Simulation summary

r2SCAN run on Sr2RhPd4Sb3 in P-4m2, #115 finished: computed E_gap = 0.0 eV
GW (G0W0 from r2SCAN) run on ordered Hg0.25Cd0.75Te in P-4m2, #115 finished: computed E_gap = 1.2 eV; vs experimental value: Hg0.25Cd0.75Te (alloy, F-43m): optical gap 1.15 eV (film, electrodeposited as x = 0.72, annealed at 300 C with Hg loss, optical absorption)
HSE06 run on C22H24Cl4Cu2N6S2 in P-1, #2 finished: computed E_gap = 3.3 eV
r2SCAN+U run on CuFeCr2O7 in P1, #1 finished: computed E_gap = 0.3 eV